DFT results

| Compound | Symmetry | Case | Method | Remark | Result |
|---|---|---|---|---|---|
| Ba4Nb4O11 | P4/mmm | - | r2SCAN meta-GGA | - | ΔHf -2.96 eV/atom |
| TiCoB | Pmma | no spin | r2SCAN meta-GGA | - | theoretical energy band gap 0.00 eV |
| Gd2Mg2CuAg3 | Pn-3m | - | DFT (PBE) | - | average volume per atom 21.4 A^3/atom |
| Bi2O(SO4)2 | C2 | no spin | DFT (PBE) | - | theoretical Eg (direct) 3.72 eV |
| Lu2Sc7Cl11 | Amm2 | - | r2SCAN meta-GGA | - | net magnetic moment μ 0.02 Bohr magnetons per atom |
| BaHfTe2Se | Pnma | - | r2SCAN+rVV10 | - | net magnetic moment μ 0.00 Bohr magnetons per atom |
| BiAuBr6 | C2/c | - | an optimally tuned hybrid (PBE-based) | - | tuned amount of Fock exchange in the short range 35.6 %; spread of the WF selected for tuning 1.96 Å² |
| LuHO | P42/mmc | start: r²SCAN | GW (G₀W₀@r2SCAN) | - | theoretical energy band gap 4.58 eV |
| RbCrHfF7 | C2/m | - | r2SCAN+U | - | average volume per atom 15.0 A^3/atom |
| LiTlZn2S4 | I-4 | start: r²SCAN | GW (G₀W₀@r2SCAN) | - | theoretical energy band gap 2.54 eV |
| YbSn | P4/mmm | - | r2SCAN meta-GGA | - | mass density 9.18 g/cc; E_compound − E_competing phases 13 meV per atom; atomisation energy per atom 3.37 eV/atom; D(EF) 0.61 per eV per atom |
| RbPS3 | R3m | - | r2SCAN meta-GGA | - | average volume per atom 30.9 A^3/atom |
| LiCu3I4 | P-43m | - | r2SCAN+rVV10 | - | theoretical energy band gap 2.09 eV |
| Co3Se2S | Pmmn | - | r2SCAN meta-GGA | the magnetic order is undecided | site magnetic moment (max.) 1.79 μ_B; saturation magnetization 0.24 T; modulus of the electron spin polarization P(EF) 44 % |
| Ba3LaCu3O8 | I4mm | - | r2SCAN meta-GGA | - | average volume per atom 15.4 A^3/atom |
| NbCoAs | Pnma | compare: mixture | PBE against the same mixture | - | energy above the competing phase assemblage with the Perdew-Burke-Ernzerhof functional -63 meV per atom |